Calculated properties

Calculations on orthorhombic Ce<sub>2</sub>KLiSe<sub>4</sub> (space group Cmcm) with r2SCAN+rVV10 yield an effective hole mass parallel to a of 33 m_0.